Formula & Symmetry & Method & Result \\
\hline
Rb$_{2}$OsCl$_{6}$ & I4/mmm & r2SCAN+rVV10 & electron mass (in the ab plane) 19 m_e; electron mass (along c) 12 m_e \\
C$_{11}$H$_{11}$ClN$_{2}$O & P2$_{1}$ & r2SCAN+rVV10 & electron mass (at 9° from [10−1]) 4.7 m_e; electron mass (along b) 20 m_e; electron mass (at 22° from [101]) 27 m_e \\
CsPuS$_{2}$ & R-3m & r2SCAN+rVV10 & electron mass (in the ab plane) 6.9 m_e; electron mass (along c) 42 m_e \\
C$_{4}$H$_{7}$ClN$_{2}$Na$_{2}$O$_{4}$S & Imma & r2SCAN+rVV10 & electron mass (along c) 1.1 m_e; electron mass (along a) 2.5 m_e \\
NaYPuBr$_{6}$ & P-31c & r2SCAN+rVV10 & electron mass (in the ab plane) 0.86 m_e; electron mass (along c) 4.3 m_e \\
KCdZnBr$_{5}$ & C2/c & r2SCAN+rVV10 & electron mass (at 15° from c) 0.36 m_e; electron mass (along b) 0.38 m_e; electron mass (at 15° from the normal to the bc plane) 0.43 m_e \\
Sr$_{4}$SbAsO & I4mm & r2SCAN+rVV10 & electron mass (in the ab plane) 0.21 m_e; electron mass (along c) 0.94 m_e \\
MgAs2Se4 & C2/m & DFT (r2SCAN) & electron mass (along c) 0.13 m_e; electron mass (along b) 0.14 m_e; electron mass (normal to the bc plane) 0.73 m_e \\
V$_{2}$O$_{2}$(OH)$_{3}$ & Cm & r2SCAN+U+rVV10 & electron mass (along b) 3.0 m_e; electron mass (at 17° from [101]) 17 m_e \\
C$_{10}$H$_{9}$Br$_{4}$N$_{3}$Pt & P2$_{1}$/m & r2SCAN+rVV10 & electron mass (along [101]) 0.17 m_e; electron mass (along b) 13 m_e; electron mass (at 10° from [10−1]) 19 m_e \\
6H-strontium manganese trioxide & - & r2SCAN+U & electron mass (in the ab plane) 6.7 m_e; electron mass (along c) 1.6 m_e \\
rubidium manganese tribromide & P6$_{3}$/mmc & r2SCAN+U+rVV10 & electron mass (in the ab plane) 2.4 m_e; electron mass (along c) 16 m_e \\